First-principles data

an O vacancy with added 2 H near the interface of SiO2 on the polar faces of 4H-SiC, 0.9 Å into the amorphous SiO2 from interface 1, the Si face, (0001), of 4H-SiC against SiO2 by TASK (remark: one site in one model; a metastable level in HSE06; the passivant doesn't stay bonded at the defect; the same calculation in HSE06 missed its lab check) → Fermi level above the 4H-SiC VBM at which charge states +4 and +3 have equal formation energy 0.12 eV, Fermi level above the 4H-SiC VBM at which charge states +2 and +1 have equal formation energy 1.95 eV